DFT results

Within HSE06, the Mn_Ga defect in zincblende GaAs (charge -1, spin 5/2, about Td symmetry, nucleus: As with 3 Ga at 2.42 Å and 1 Mn at 2.51 Å, 2.51 Å from the atom with the most spin, mean of 4 alike) is found to have a quadrupole coupling eQVzz/h of ⁷⁵As of -96.2 MHz, a field-gradient asymmetry η of 0.00, a net spin on the atom (in its Voronoi cell) of 0.006 electrons, a net p spin on the atom (in its PAW sphere) of -0.018 electrons and a net d spin on the atom (in its PAW sphere) of 0.005 electrons. Fe_Ga–As_N in hexagonal GaN (charge 0, spin 5/2, about C3v symmetry, nucleus: As with 3 Ga at 2.27 Å and 1 Fe at 2.30 Å, part of the defect, 2.3 Å from the atom with the most spin) was studied in HSE06, where its quadrupole coupling eQVzz/h of ⁷⁵As equals 15.5 MHz, its field-gradient asymmetry η equals 0.00, its net spin on the atom (in its Voronoi cell) equals 0.180 electrons, its net s spin on the atom (in its PAW sphere) equals 0.017 electrons, its net p spin on the atom (in its PAW sphere) equals 0.090 electrons and its net d spin on the atom (in its PAW sphere) equals 0.004 electrons. Mg_C–As_C in diamond (C) (charge 0, spin 1/2, about C3v symmetry, nucleus: As with 3 C at 1.83 to 1.84 Å and 1 Mg at 2.19 Å, part of the defect and with the most spin) was studied in HSE06, where its quadrupole coupling eQVzz/h of ⁷⁵As equals -93.9 MHz, its field-gradient asymmetry η equals 0.00, its net spin on the atom (in its Voronoi cell) equals 0.251 electrons, its net s spin on the atom (in its PAW sphere) equals 0.104 electrons, its net p spin on the atom (in its PAW sphere) equals 0.147 electrons and its net d spin on the atom (in its PAW sphere) equals -0.007 electrons. Within DD-PBE0 on HSE06 geometries, the As_Ge defect in rutile GeO2 (P4_2/mnm, #136) (charge 0, spin 1/2, about D2h symmetry, nucleus: As with 6 O at 1.93 to 1.96 Å, part of the defect and with the most spin) (remark: this charge is never the stable one; the sign means little, as η is near 1) is found to have a quadrupole coupling eQVzz/h of ⁷⁵As of -27.4 MHz.